Calculated properties

compound & symmetry & system & functional & result \\
\hline
Au$_4$Si$_3$Sb & #139 & - & DFT (r2SCAN) & average DOS within approximately ±0.2 eV of the Fermi level 0.395 states/eV per atom \\
Mg-Pd-Al compound Mg$_2$PdAl & #123 & - & WC & average DOS within approximately ±0.2 eV of the Fermi level 0.348 states/eV per atom; Fermi-surface average of v$_F$ 9.094 10⁵ m/s \\
ruthenium germanide (Ru$_3$Ge) & #194 & - & vdW-DF-cx & average DOS within approximately ±0.2 eV of the Fermi level 1.510 states/eV per atom \\
thorium iron silicide (ThFe$_2$Si$_2$) & #139 & [100] axis strained uniaxially by -1.2% & DFT-PBEsol & average DOS within approximately ±0.2 eV of the Fermi level 0.643 states/eV per atom; elastic strain energy 1.275 meV per atom; uniaxial normal stress (compression negative) -2.260 GPa \\